* Na3AsS3 in P213, Se on As's site: r2SCAN with HSE06 band edges (remark: further charges may be stable) emission width at 300 K (electron capture at charge 0) 0.52 eV